First-principles data

PET-OMat-S (machine-learned potential) gives rhombohedral Bi3MnFeSb3O14 [No. 166] (remark: not the ground state) an elastic constant C44 of 78.52 GPa, a ν_VRH of 0.286, a vL (polycrystal) of 5.662 km/s, a speed of sound (shear waves, polycrystal) of 3.099 km/s and a θD from elastic constants of 433.2 K. PET-OMat-S (machine-learned potential) gives hexagonal HfFeAs [No. 189] (remark: not the ground state) an elastic constant C44 of 100.5 GPa, a ν_VRH of 0.314, a vL (polycrystal) of 4.688 km/s, a speed of sound (shear waves, polycrystal) of 2.439 km/s and a θD from elastic constants of 326.9 K. SevenNet-l3i5 (machine-learned potential) gives tetragonal In2TiFCl4 [No. 123] an elastic constant C44 of 7.16 GPa, a ν_VRH of 0.286, a vL (polycrystal) of 3.113 km/s, a speed of sound (shear waves, polycrystal) of 1.704 km/s and a θD from elastic constants of 186.6 K. rVV10 predicts that tetragonal AgCuTeO4 [No. 82] has an elastic constant C44 of 4.27 GPa, a ν_VRH of 0.414, a vL (polycrystal) of 3.217 km/s, a speed of sound (shear waves, polycrystal) of 1.233 km/s and a θD from elastic constants of 167.3 K. DFT (PBEsol) predicts that La5Cu4Al [P4/mmm] has an elastic constant C44 of 24.68 GPa, a ν_VRH of 0.339, a vL (polycrystal) of 3.554 km/s, a speed of sound (shear waves, polycrystal) of 1.754 km/s and a θD from elastic constants of 204.0 K. MACE-MPA-0 (machine-learned potential) predicts that trigonal Fe9Al2Pt [No. 164] has an elastic constant C44 of 43.23 GPa, a ν_VRH of 0.360, a vL (polycrystal) of 5.054 km/s, a speed of sound (shear waves, polycrystal) of 2.363 km/s and a θD from elastic constants of 343.0 K. DFT (PBEsol) gives tetragonal Sr2BiI [No. 123] an elastic constant C44 of 10.09 GPa, a ν_VRH of 0.267, a vL (polycrystal) of 2.946 km/s, a speed of sound (shear waves, polycrystal) of 1.662 km/s and a θD from elastic constants of 163.9 K. SevenNet-0 (machine-learned potential) predicts that ST12 carbon has an elastic constant C44 of 380.8 GPa, a ν_VRH of 0.201, a Vickers hardness (empirical model) of 59.73 GPa, a vL (polycrystal) of 17.59 km/s, a speed of sound (shear waves, polycrystal) of 10.76 km/s and a θD from elastic constants of 1965 K. Measurements on C (diamond, Fd-3m) find a Poisson's ratio of 0.07 (CVD), a Vickers hardness of 10000 kgf/mm², a longitudinal speed of sound of 18000 m/s, a transverse speed of sound of 12.3 km/s (derived from measured elastic constants) and a Debye temperature of 1860 K. MACE-MPA-0+D3(BJ) (machine-learned potential) gives hexagonal RbAlAsH [No. 186] an elastic constant C44 of 22.37 GPa, a ν_VRH of 0.267, a vL (polycrystal) of 4.395 km/s, a speed of sound (shear waves, polycrystal) of 2.478 km/s and a θD from elastic constants of 290.1 K. MACE-MPA-0 (machine-learned potential) gives Ag2SrO2 [P-3m1] an elastic constant C44 of 36.94 GPa, a ν_VRH of 0.337, a vL (polycrystal) of 4.265 km/s, a speed of sound (shear waves, polycrystal) of 2.117 km/s and a θD from elastic constants of 277.4 K. SevenNet-0 (machine-learned potential) gives RhNi3Al4 [P4/mmm] an elastic constant C44 of 58.46 GPa and a ν_VRH of 0.408. MACE-MPA-0 (machine-learned potential) predicts that hexagonal Ba2PtCuSb2 [No. 187] has an elastic constant C44 of 25.36 GPa, a ν_VRH of 0.275, a vL (polycrystal) of 3.411 km/s, a speed of sound (shear waves, polycrystal) of 1.899 km/s and a θD from elastic constants of 203.0 K.